{"compound": "InGaZnO₄ in a low-density amorphous state at 5.24 g/cm³", "system": "Ga atom (bonded to 4 O at 1.82 to 1.90 Å), quenched, defect-free, sample ID 4", "method": "LAK on r2SCAN geometries", "remark": "such values missed their lab check; a learned potential made the glass; the sign means little, as η is near 1", "quadrupole coupling C_Q of ⁷¹Ga [MHz]": -9.3}
{"compound": "amorphous form of Ga₂O₃", "system": "Ga atom (bonded to 4 O; to 5 O without the defect; 3.67 Å from the defect) at an O vacancy holding one H (charge +1; as H on metal; the missing O was bonded to 3 Ga; nearest metals Ga at 1.7 Å, Ga at 1.9 Å, Ga at 2.1 Å, Ga at 3.3 Å and Ga at 3.4 Å)", "method": "LAK on r2SCAN geometries", "remark": "such values missed their lab check; a learned potential made the glass", "quadrupole coupling C_Q of ⁷¹Ga [MHz]": 17.6}
{"compound": "a-InGaZnO (In:Ga:Zn = 1:3:6)", "system": "Ga atom (bonded to 5 O; 3.40 Å from the defect) at interstitial H (charge -1; as H on metal; nearest metals Zn at 1.6 Å, Ga at 2.4 Å, Zn at 2.8 Å, Zn at 2.9 Å and Zn at 3.0 Å)", "method": "HSE06 on r2SCAN geometries", "remark": "such values missed their lab check; a learned potential made the glass; usually not the lowest form at this charge", "quadrupole coupling C_Q of ⁷¹Ga [MHz]": 19.3}
{"compound": "amorphous In-Ga-Zn oxide (In:Ga:Zn = 1:3:2)", "system": "Ga atom (bonded to 4 O at 1.81 to 1.92 Å), defect-free, quenched sample 1", "method": "r2SCAN with semicore states", "remark": "such values missed their lab check; a learned potential made the glass", "quadrupole coupling C_Q of ⁷¹Ga [MHz]": -15.4}
{"compound": "amorphous InGaO_x (In/Ga = 1/5)", "system": "Ga atom (with a share of the trapped electrons; neighbours O at 1.98, 2.04, 2.04 and 2.05 Å; nearest metal Ga at 2.56 Å; 1.64 Å from the defect) at an O vacancy (charge 0; the missing O was bonded to 3 Ga; nearest metals Ga at 1.5 Å, Ga at 1.6 Å, Ga at 2.3 Å, In at 3.1 Å and Ga at 3.4 Å)", "method": "LAK on r2SCAN geometries", "remark": "such values missed their lab check; a learned potential made the glass", "quadrupole coupling C_Q of ⁷¹Ga [MHz]": -9.6, "field-gradient asymmetry η": 0.54}
{"compound": "a-InGaZnO (In:Ga:Zn = 4:2:3)", "system": "Ga atom (bonded to 4 O; 3.71 Å from the defect) at interstitial H (charge -1; as H on metal; nearest metals In at 1.9 Å, In at 1.9 Å, Zn at 3.5 Å, Zn at 3.5 Å and In at 3.6 Å)", "method": "LAK on r2SCAN geometries", "remark": "such values missed their lab check; a learned potential made the glass; usually not the lowest form at this charge; includes a lasting rearrangement of the glass", "quadrupole coupling C_Q of ⁷¹Ga [MHz]": 14.5}
{"compound": "amorphous Ga-Zn oxide (Ga:Zn = 5:1)", "system": "Ga atom (bonded to 5 O at 1.84 to 2.25 Å), defect-free, quenched sample 1", "method": "LAK on r2SCAN geometries", "remark": "such values missed their lab check; a learned potential made the glass", "quadrupole coupling C_Q of ⁷¹Ga [MHz]": 17.2}